1. WB3 (space group P63/mmc), (10-12) surface: r2SCAN surface energy 2.99 J/m²
2. Pt₂La₂O₇ (space group Fd3̄m): PBEsol bulk modulus 193 GPa
3. ordered Mg₀.₇₅Cd₀.₂₅Te(010) surface (space group Pmn2₁), against: water: band alignment (HSE06, as a correction to r2SCAN+rVV10) (remark: about 0.4 eV less on a face of like energy) margin for making oxygen at pH 7 by HSE06 1.02 eV
4. praseodymium orthogallate (PrGaO₃) (space group R3̄c): r2SCAN+U (remark: 4f moments left out) net moment 0.00 μB per atom
5. Bi₂Si₂O₇ (space group C2/m): G0W0 from r2SCAN (with r2SCAN's spin-orbit coupling added) calculated least direct gap by G0W0 with spin-orbit coupling 3.80 eV, calculated excess of the least direct gap over the band gap by G0W0 with spin-orbit coupling 0.05 eV
6. ZnAl2SnP4 (space group I-4): r2SCAN+rVV10 bulk modulus 84 GPa
7. Sc₆N₅ (space group C2/m): r2SCAN volume 12.6 Å³ per atom
8. GaSbO₃ (space group R3̄): the study of doping limits (r2SCAN+rVV10, against HSE06's band edges) p-type doping limit above the valence-band top 1.13 eV
9. GaFe₈(210) surface (space group I4/mmm): r2SCAN surface energy 2.32 J/m²
10. GaSbO4 (space group P-421m): r2SCAN+rVV10 density 6.62 g/cm³, energy above competing phases -106 meV/atom, cohesive energy 4.74 eV/atom [lab value: GaSbO4 (tetragonal, P42/mnm): density 6.57 g/cm³]
11. chalcopyrite cadmium silicon diphosphide: r2SCAN+rVV10 net moment 0.00 μB per atom
12. ZrAl₂MgN₄ (space group P3̄m1): r2SCAN density 4.19 g/cm³, energy above competing phases 177 meV/atom, cohesive energy 5.66 eV/atom